DFT results

According to a mean-field microkinetic model on rev-vdW-DF2 (worse than guessing on published processes), thermal ALD of PtSi on Si-terminated PtSi(011) (b < a < c setting) using sequential Pt(CH2CHCH2)2, SiHCl3 and H2 pulses (doses: 10 Pa for 2 s then 100 Pa for 10 s then 100 Pa for 10 s, with 5 s purges) (remark: this model missed its lab check; growth from the precursor alone may be false; the model has no sink for the precursor's carbon, so any that stays limits growth; saturation is unsure, as dense layers rebuild the surface; self-limited growth, off the film's composition, with solid C favoured) has a net Pt gain per ALD cycle at a substrate temperature of 300 °C of 4.0 atoms/nm² and a net Si gain per ALD cycle at a substrate temperature of 300 °C of 0.0065 atoms/nm².